Br3Ca3P (No. 221), ε = -1.5% along [001], all other strain components zero by DFT (LDA) (remark: without LO-TO splitting) -> highest zone-center phonon 264 cm⁻¹
BaMgO2 (No. 63) by DFT-PBEsol -> transverse speed of sound in a polycrystal 2.813 km/s, elastic Debye temperature 376.0 K